Simulation summary

[DFT (PBEsol)] single In atom adsorbed at a close-packed step of Ag(100): step-foot site energy referenced to the terrace = -0.312 eV
[r²SCAN+rVV10] a single Ag adatom at a close-packed step of Nb(110) (remark: the program warned about an electronic state; the slab's magnetism may be an artefact): step-foot site energy referenced to the terrace = -0.364 eV
[DFT (PBEsol)] single Zn adatom at a square-microfacet (A-type) step on the Al(111) surface: step-foot site energy referenced to the terrace = -0.721 eV
[r²SCAN+rVV10] isolated Fe(ads) at step B (triangular microfacet) of Pt(111) (remark: the slab's magnetism may be an artefact): step-foot site energy referenced to the terrace = -0.797 eV
[r²SCAN+rVV10] isolated Mo(ads) at step B (triangular microfacet) of Zr(0001) (remark: the adatom is metastable, as it's lower once it enters or rearranges the surface; the slab's magnetism may be an artefact): step-foot site energy referenced to the terrace = -1.339 eV
[RPBE] isolated Al(ads) at step B (triangular microfacet) of Mg(0001) (remark: the adatom is metastable, as it's lower once it enters or rearranges the surface): step-foot site energy referenced to the terrace = -0.871 eV